Calculated properties

According to r2SCAN, the (3-1-21) Fe4AlSi3 surface (R3, #146) has a surface energy γ of 2.05 J/m2.
According to r2SCAN, the (21-31) Y2Ru3Ir surface (R-3m, #166) has a surface energy γ of 2.10 J/m2.
According to r2SCAN, the (010) MnSn2O5 surface (Cc, #9) has a surface energy γ of 1.51 J/m2.
According to r2SCAN, the (111) Ni7Si surface (Fm-3m, #225) has a surface energy γ of 2.04 J/m2.
According to r2SCAN, the (103) Ni2CuZn2Ga surface (P4/mmm, #123) (nonmagnetic calculation) has a surface energy γ of 1.44 J/m2.
According to r2SCAN, the (001) V16Si16As15Te surface (P4mm, #99) has a surface energy γ of 0.60 J/m2.
At the r2SCAN level, the (010) RbBa2AgHg2Se2S2F2 surface (C2/m, #12) shows a surface energy γ of 0.26 J/m2.
According to r2SCAN, the (110) Ru3Al2Si surface (Cmmm, #65) has a surface energy γ of 2.59 J/m2.
At the r2SCAN+U level, the (212) CuAl2SiO6 surface (P1, #1) shows a surface energy γ of 1.39 J/m2.
At the r2SCAN level, the (011) Nb2ZnN surface (Cmcm, #63) shows a surface energy γ of 2.09 J/m2.
At the r2SCAN level, the (010) surface of Y23Fe8SbO48 (P1) shows a surface energy γ of 0.69 J/m2.
At the r2SCAN level, the (001) surface of Gd8AgGa7O24 (P21/m) (remark: may be polar) shows a surface energy γ of 1.32 J/m2.